Computed values

Sn2Co2Cu (Pmma) (under biaxial strain of +1.6% in the (100) plane, other dimensions fixed) was studied in PET-OMat-S (machine-learned potential), where its total energy per atom referenced to zero strain equals 7.215 meV/atom and its average in-plane stress (tensile positive) equals 4.446 GPa.

Cu2Co5Ru (Immm) (+1.5% shear deformation between [001] and [100]) was studied in MACE-MPA-0 (machine-learned potential), where its total energy per atom referenced to zero strain equals 1.011 meV/atom and its shearing stress (τ) equals 1.856 GPa.

Within PET-MAD-S 1.6 (machine-learned potential), Pb3SnSe3Te (Amm2) (-2% biaxial strain in the (001) plane) is found to have a total energy per atom referenced to zero strain of 6.135 meV/atom and an average in-plane stress (tensile positive) of -1.652 GPa.

InTlCl6 (C2) ((001) biaxial strain, ε = -1.2%) was studied in rev-vdW-DF2, where its total energy per atom referenced to zero strain equals 1.630 meV/atom and its average in-plane stress (tensile positive) equals -0.592 GPa.

Within r²SCAN, tetragonal calcium titanium oxide perovskite ((001) biaxial strain, ε = -3%) is found to have a total energy per atom referenced to zero strain of 23.16 meV/atom and an average in-plane stress (tensile positive) of -11.18 GPa.

Within SevenNet-0 (machine-learned potential), WLaO4 (C2/c) ((010) biaxial strain, ε = -1%) is found to have a total energy per atom referenced to zero strain of 1.764 meV/atom and an average in-plane stress (tensile positive) of -1.997 GPa.

Within MEAM (force field), AlNiTi6 (Pm-3) (under biaxial strain of +1% in the (001) plane, other dimensions fixed) is found to have a total energy per atom referenced to zero strain of 3.210 meV/atom and an average in-plane stress (tensile positive) of 3.089 GPa.

Cd2Hg3S2Se3 (Cm) (-3.6% biaxial strain in the (100) plane, other dimensions held) was studied in N12, where its total energy per atom referenced to zero strain equals 29.32 meV/atom and its average in-plane stress (tensile positive) equals -4.814 GPa.